DFT results

UAm6O12 (uranium americium oxide) (R-3)
functional: HSE06 hybrid DFT
calculated single-spin-channel band gap: 5.59 eV

Heusler AlTiNi2
functional: r2SCAN meta-GGA
shortest Ni–Al bond length: 2.53 Å
shortest Ni–Ti bond length: 2.53 Å

Fr2CrAs2 (Ibam)
functional: HSE06 hybrid DFT
calculated E_gap: 0.0 eV

USbSe4 (C2/m), 121Sb nuclear gamma resonance (NGR) spectrum
functional: r2SCAN+rVV10
chemical isomer shift of antimony with respect to InSb: -7.54 mm/s
Sb quadrupole interaction eQV_zz: -2.60 mm/s
principal EFG component Vzz at the Sb site: 5.92 ×10²¹ V/m²
EFG asymmetry (Sb): 0.57